Calculated properties

Within RPBE, the (100) surface of SnGeO4 (I-4m2) (7.8 Å film) is found to have an ionisation energy of 6.52 eV.
Within LDA, a (001)-oriented surface of TiSi2-type TiGe2 (11.0 Å film) is found to have an electron work function of 4.20 eV.
Within MACE-MPA-0 (machine-learned potential), a Vac_Ge^{0} center (site 2 of 2) in Si3CGe2 (P3m1) (24-atom cell, from the pure elements) is found to have an E_form of 1.23 eV.
Within SevenNet-0 (machine-learned potential), a (11-20)-oriented surface of ZnGePAs (R3m) (6.0 Å film) is found to have a surface energy per unit area of 0.39 J/m^2.
Within mBJ, Sr2SnTiO6 (Fm-3m) (remark: doubtful) is found to have a directional harmonic mean hole mass ⟨1/mh*⟩⁻¹ of 1.380 mₑ.
Within PET-MAD-S 1.6+D3(BJ) (machine-learned potential), MgZnI4 (P2/m) is found to have a highest Γ-point phonon frequency of the simulation cell of 252.1 1/cm and a formation energy referenced to the P-3m1 phases of MgI2 and ZnI2 of 2.947 meV atom⁻¹.
An Al_Ga^{0} center (next to 4 As) in Ga5AlP2As4 (R3) (24-atom cell, from the pure elements) was studied in PBE+D3 (remark: doubtful: it includes the strain energy of another functional's geometry), where its E_form equals -0.26 eV.
An In_Sb center in SrHfSb2Te2 (P4mm) (1 in 8) was studied in PBE, where its energy of substitution equals 0.28 eV.
Within PBE, the (11-20) surface of GeSnSTe (R3m) (4.2 Å film) is found to have a surface energy per unit area of 0.13 J/m^2.
Within Stillinger-Weber (force field), HgZn3Te4 (Cm) is found to have an atomic volume of 29.6 A^3/atom.
A neutral Ce vacancy in Ce2LaO3 (P-3m1) (24-atom cell, from the pure elements) was studied in PBEsol, where its E_form equals 2.84 eV.
A Vac_As^{0} center (site 6 of 6) in InAl5As6 (P1) (24-atom cell) was studied in r2SCAN, where its average outward movement of the atoms coordinating the defect site equals -0.114 Å and its largest displacement of a host atom equals 0.689 Å.
YTi3O6 (R3) was studied in PBEsol (remark: doubtful: it includes the strain energy of another functional's geometry), where its E_form equals -3.11 eV/atom.
Within r²SCAN+rVV10, the (10-10) surface of Ti2CN (R-3m) (4.4 Å film) (remark: doubtful: it includes the strain energy of another functional's geometry) is found to have a surface energy per unit area of 4.28 J/m^2.
Within LDA, a Te_P^{0} center in a sheet of AsPTe3 (30-atom cell) is found to have an electron work function of 3.97 eV.
Within PBEsol, a Cd_Al center (site 2 of 3) in MoAl5 (P6_322) (1 in 30) is found to have a density of states within about 0.4 eV of the Fermi energy of 0.250 states/eV per atom.
A Vac_Ge^{0} center (site 1 of 2) in SnGe2SiO8 (Cmm2) (24-atom cell) was studied in PBE, where its average outward movement of the atoms coordinating the defect site equals 0.101 Å and its largest displacement of a host atom equals 0.166 Å.
Within LDA, a (11-20)-oriented surface of Ga4AlN3P2 (R3m) (6.8 Å film) (remark: doubtful: it includes the strain energy of another functional's geometry) is found to have a surface energy per unit area of 0.79 J/m^2.
CoZnOS (P3m1) was studied in PBEsol, where its magnetic moment per atom equals 0.75 μB/atom.
A (111)-oriented surface of Fe3Ge (Pm-3m) (6.2 Å film) was studied in PBEsol, where its magnetic moment per atom equals 1.66 μB/atom.
Within vdW-DF-cx, Sc2Te3 (R-3m) (remark: doubtful: the gap is so narrow that the bands may be inverted) is found to have a directional harmonic mean hole mass ⟨1/mh*⟩⁻¹ of 0.213 mₑ.
Al4As3P (P-43m) was studied in revPBE+D3(BJ), where its atomic volume equals 21.7 A^3/atom.
GeSc2Se2Te2 (Pmm2) was studied in MACE-MPA-0 (machine-learned potential), where its atomic volume equals 26.8 A^3/atom.
A slab cut parallel to the (0001) plane of TaGe2 (about 9 Å thick, with As for the outermost Ge) was studied in WC, where its electron work function equals 4.52 eV.